Calculated properties

Compound	Space group	observed	Theory	Result
Hf2TiSnS6Se2	No. 8	-	r2SCAN+D3(BJ)	calculated density 5.369 g/cm^3; ⟨dNN⟩ 2.504 angstrom; unit cell dimension a 11.89 angstrom; unit-cell parameter b 7.272 angstrom; unit-cell edge length c 8.625 angstrom; β (conventional cell) 133.5 deg
Be2Sn2P2BiSb	No. 1	-	HSE06	calculated density 5.625 g/cm^3; ⟨dNN⟩ 2.352 angstrom; mean separation ⟨d⟩ between bismuth and its 2 closest neighbors 2.538 angstrom; mean separation ⟨d⟩ between antimony and its 2 closest neighbors 2.472 angstrom
BaPb3Ti2Nb2O12	No. 107	-	r2SCAN	calculated density 7.897 g/cm^3; ⟨dNN⟩ 2.149 angstrom; unit cell dimension a 5.682 angstrom; unit-cell edge length c 16.05 angstrom; mean separation ⟨d⟩ between lead and its 12 closest neighbors 2.841 angstrom; mean separation ⟨d⟩ between barium and its 12 closest neighbors 2.849 angstrom
Mn4Ir2Co4CuAuAl4	I-42m	-	r2SCAN	calculated density 9.603 g/cm^3; ⟨dNN⟩ 2.540 angstrom; unit cell dimension a 5.932 angstrom; unit-cell edge length c 11.88 angstrom; mean separation ⟨d⟩ between copper and its 8 closest neighbors 2.543 angstrom; mean separation ⟨d⟩ between gold and its 8 closest neighbors 2.626 angstrom
Cs2WOCl5	No. 107	-	r2SCAN	calculated density 3.980 g/cm^3; ⟨dNN⟩ 2.525 angstrom; unit cell dimension a 7.137 angstrom; unit-cell edge length c 10.53 angstrom; mean shortest distance from Cl to any other atom 2.427 angstrom
Al3GaGe2O10	No. 34	-	r2SCAN	calculated density 4.096 g/cm^3; ⟨dNN⟩ 1.787 angstrom; unit cell dimension a 7.960 angstrom; unit-cell parameter b 8.096 angstrom; unit-cell edge length c 5.736 angstrom; mean separation ⟨d⟩ between gallium and its 5 closest neighbors 1.979 angstrom
Y2Sc2Ag7Hg	No. 1	-	PBEsol	calculated density 8.661 g/cm^3; ⟨dNN⟩ 2.894 angstrom; unit cell dimension a 5.150 angstrom; unit-cell parameter b 7.249 angstrom; unit-cell edge length c 7.304 angstrom; mean separation ⟨d⟩ between silver and its 10 closest neighbors 2.967 angstrom
Sr2UNiO6	No. 225	-	PBEsol	calculated density 7.082 g/cm^3; ⟨dNN⟩ 2.173 angstrom; unit cell dimension a 8.106 angstrom; mean separation ⟨d⟩ between strontium and its 12 closest neighbors 2.866 angstrom
CdO	No. 225	density = 8.15 g/cm³ (rock-salt)	r2SCAN+D3(BJ)	calculated density 8.182 g/cm^3; ⟨dNN⟩ 2.353 angstrom; mean separation ⟨d⟩ between cadmium and its 2 closest neighbors 2.353 angstrom
Rh3Cu3Ag	No. 63	-	r2SCAN	calculated density 10.77 g/cm^3; ⟨dNN⟩ 2.603 angstrom; unit cell dimension a 3.813 angstrom; unit-cell parameter b 25.75 angstrom; unit-cell edge length c 3.813 angstrom; mean separation ⟨d⟩ between copper and its 12 closest neighbors 2.654 angstrom
Na2Li2Ta3NbTe8	Cm	-	r2SCAN	calculated density 7.420 g/cm^3; ⟨dNN⟩ 2.862 angstrom; unit cell dimension a 31.51 angstrom; unit-cell parameter b 3.794 angstrom; unit-cell edge length c 6.570 angstrom; β (conventional cell) 102.0 deg
Sr3LaAg2Zn2	Cm	-	PBEsol	calculated density 5.351 g/cm^3; ⟨dNN⟩ 2.983 angstrom; unit cell dimension a 8.565 angstrom; unit-cell parameter b 9.350 angstrom; unit-cell edge length c 6.182 angstrom; β (conventional cell) 110.3 deg
Al3GaBP5	No. 8	-	r2SCAN	calculated density 2.840 g/cm^3; ⟨dNN⟩ 2.214 angstrom; unit cell dimension a 19.49 angstrom; unit-cell parameter b 3.716 angstrom; unit-cell edge length c 5.307 angstrom; β (conventional cell) 105.7 deg
In2BiSb	No. 99	-	PBEsol	calculated density 8.191 g/cm^3; ⟨dNN⟩ 3.045 angstrom; mean separation ⟨d⟩ between bismuth and its 4 closest neighbors 3.087 angstrom; mean separation ⟨d⟩ between antimony and its 4 closest neighbors 3.031 angstrom
Ba2Cu2CoO2SeS	No. 65	-	PBEsol	calculated density 6.578 g/cm^3; ⟨dNN⟩ 2.306 angstrom; unit cell dimension a 5.503 angstrom; unit-cell parameter b 20.05 angstrom; unit-cell edge length c 5.525 angstrom; mean separation ⟨d⟩ between sulfur and its 4 closest neighbors 2.351 angstrom
CsRbK4Br6	No. 12	-	r2SCAN	calculated density 3.035 g/cm^3; ⟨dNN⟩ 3.343 angstrom; unit cell dimension a 25.00 angstrom; unit-cell parameter b 4.780 angstrom; unit-cell edge length c 8.290 angstrom; β (conventional cell) 109.3 deg
Fe12Ga2SiGe	No. 139	-	PBEsol	calculated density 8.484 g/cm^3; ⟨dNN⟩ 2.411 angstrom; unit cell dimension a 5.626 angstrom; unit-cell edge length c 11.26 angstrom; mean separation ⟨d⟩ between silicon and its 8 closest neighbors 2.389 angstrom; mean separation ⟨d⟩ between germanium and its 8 closest neighbors 2.442 angstrom
NiPd5Si3	No. 38	-	r2SCAN	calculated density 9.110 g/cm^3; ⟨dNN⟩ 2.428 angstrom; unit cell dimension a 3.370 angstrom; unit-cell parameter b 11.26 angstrom; unit-cell edge length c 6.488 angstrom; mean separation ⟨d⟩ between palladium and its 4 closest neighbors 2.491 angstrom
CaMgSn2P4O16	No. 12	-	r2SCAN	calculated density 3.906 g/cm^3; ⟨dNN⟩ 1.618 angstrom; unit cell dimension a 15.75 angstrom; unit-cell parameter b 5.291 angstrom; unit-cell edge length c 7.997 angstrom; β (conventional cell) 119.6 deg
K2FeRuS6	No. 160	-	r2SCAN	calculated density 3.209 g/cm^3; ⟨dNN⟩ 2.443 angstrom; unit cell dimension a 6.205 angstrom; unit-cell edge length c 19.91 angstrom; mean separation ⟨d⟩ between ruthenium and its 6 closest neighbors 2.319 angstrom; mean separation ⟨d⟩ between iron and its 6 closest neighbors 2.237 angstrom
Dy2IrRu3Si4	No. 21	-	PBEsol	calculated density 9.539 g/cm^3; ⟨dNN⟩ 2.513 angstrom; unit cell dimension a 5.819 angstrom; unit-cell parameter b 9.590 angstrom; unit-cell edge length c 5.819 angstrom; mean separation ⟨d⟩ between ruthenium and its 4 closest neighbors 2.357 angstrom
Co2NiAu6Ga6	No. 146	-	r2SCAN	calculated density 11.89 g/cm^3; ⟨dNN⟩ 2.467 angstrom; unit cell dimension a 7.356 angstrom; unit-cell edge length c 15.88 angstrom; mean separation ⟨d⟩ between cobalt and its 8 closest neighbors 2.548 angstrom; mean separation ⟨d⟩ between nickel and its 8 closest neighbors 2.613 angstrom
Mn4Co8PbSb3	Pm-3m	-	r2SCAN	calculated density 9.742 g/cm^3; ⟨dNN⟩ 2.570 angstrom; unit cell dimension a 5.994 angstrom; mean separation ⟨d⟩ between lead and its 8 closest neighbors 2.646 angstrom; mean separation ⟨d⟩ between antimony and its 8 closest neighbors 2.579 angstrom
SrMg5SeS5	P1	-	HSE06	calculated density 3.165 g/cm^3; ⟨dNN⟩ 2.575 angstrom; unit cell dimension a 6.586 angstrom; unit-cell parameter b 6.601 angstrom; unit-cell edge length c 6.614 angstrom; mean separation ⟨d⟩ between selenium and its 6 closest neighbors 2.754 angstrom
Hg2SeS	No. 11	-	r2SCAN+D3(BJ)	calculated density 8.150 g/cm^3; ⟨dNN⟩ 2.411 angstrom; unit cell dimension a 4.362 angstrom; unit-cell parameter b 6.505 angstrom; unit-cell edge length c 7.356 angstrom; β (conventional cell) 90.05 deg
RbKAuBr4	No. 47	-	r2SCAN	calculated density 4.222 g/cm^3; ⟨dNN⟩ 2.833 angstrom; unit cell dimension a 4.385 angstrom; unit-cell parameter b 7.459 angstrom; unit-cell edge length c 7.710 angstrom; mean separation ⟨d⟩ between potassium and its 8 closest neighbors 3.413 angstrom
Hf6Nb6Sn3Si	No. 148	-	r2SCAN	calculated density 10.67 g/cm^3; ⟨dNN⟩ 2.703 angstrom; unit cell dimension a 7.658 angstrom; unit-cell edge length c 18.50 angstrom; mean separation ⟨d⟩ between silicon and its 12 closest neighbors 2.910 angstrom; mean separation ⟨d⟩ between tin and its 12 closest neighbors 3.051 angstrom
Cd4Te3Se	No. 8	-	HSE06	calculated density 5.614 g/cm^3; ⟨dNN⟩ 2.756 angstrom; unit cell dimension a 16.91 angstrom; unit-cell parameter b 4.567 angstrom; unit-cell edge length c 7.900 angstrom; β (conventional cell) 117.9 deg
ZrAgInSn	No. 47	-	r2SCAN	calculated density 8.565 g/cm^3; ⟨dNN⟩ 3.035 angstrom; mean separation ⟨d⟩ between indium and its 12 closest neighbors 3.099 angstrom; mean separation ⟨d⟩ between tin and its 12 closest neighbors 3.099 angstrom
Ag4Cd2Si2SeSTe6	No. 1	-	HSE06	calculated density 5.553 g/cm^3; ⟨dNN⟩ 2.500 angstrom; unit cell dimension a 7.553 angstrom; unit-cell parameter b 7.561 angstrom; unit-cell edge length c 8.763 angstrom; mean shortest distance from S to any other atom 2.106 angstrom
NiPO4	No. 109	-	r2SCAN	calculated density 4.999 g/cm^3; ⟨dNN⟩ 1.675 angstrom; unit cell dimension a 6.140 angstrom; unit-cell edge length c 5.416 angstrom; mean separation ⟨d⟩ between phosphorus and its 6 closest neighbors 1.749 angstrom
FeCoRh2As4	No. 9	-	r2SCAN	calculated density 8.925 g/cm^3; ⟨dNN⟩ 2.378 angstrom; unit cell dimension a 7.134 angstrom; unit-cell parameter b 10.80 angstrom; unit-cell edge length c 6.973 angstrom; β (conventional cell) 120.7 deg